r2SCAN+rVV10 predicts that CuCs2P (Cmcm, no. 63) has an energy spacing of the two uppermost valence bands of 0.70 eV.
r2SCAN+rVV10 predicts that C12H22O2 (P21, no. 4) has an energy spacing of the two uppermost valence bands of 0.00 eV.
r2SCAN predicts that BaGeN2 (I-42d) has an energy spacing of the two uppermost valence bands of 0.00 eV.
r2SCAN predicts that AgK3O2 (Pnnm, no. 58) has an energy spacing of the two uppermost valence bands of 0.00 eV.
r2SCAN+rVV10 predicts that CdTmCsBr6 (P312, no. 149) has an energy spacing of the two uppermost valence bands of 0.00 eV.
r2SCAN+rVV10 predicts that Sn3BaTe4 (Cmmm, no. 65) has an energy spacing of the two uppermost valence bands of 1.04 eV.
r2SCAN predicts that CaBa2B6O12 (R-3c, no. 167) has an energy spacing of the two uppermost valence bands of 0.00 eV.
r2SCAN predicts that NiNa2Se2 (Cmc21, no. 36) has an energy spacing of the two uppermost valence bands of 0.01 eV.
r2SCAN+rVV10 predicts that BiAg2Cl5 (C2/c, no. 15) has an energy spacing of the two uppermost valence bands of 0.03 eV.
r2SCAN+rVV10 gives C5H6N6S4 (P-1, no. 2) an energy spacing of the two uppermost valence bands of 0.06 eV.
r2SCAN+rVV10 gives C8H20Br2N2 (P21/c, no. 14) an energy spacing of the two uppermost valence bands of 0.00 eV.
r2SCAN predicts that thallium hexafluoroantimonate (R-3m, no. 166) has an energy spacing of the two uppermost valence bands of 1.45 eV.
r2SCAN+rVV10 gives Ba5Bi2O2 (C2/m) an energy spacing of the two uppermost valence bands of 0.13 eV.
r2SCAN gives Rh5V4Sb5 (I-4, no. 82) an energy spacing of the two uppermost valence bands of 0.05 eV.
r2SCAN+rVV10 predicts that KCaBr3 (Pnma) has an energy spacing of the two uppermost valence bands of 0.00 eV.
r2SCAN gives HfBaN2 (P4/nmm, no. 129) an energy spacing of the two uppermost valence bands of 0.00 eV.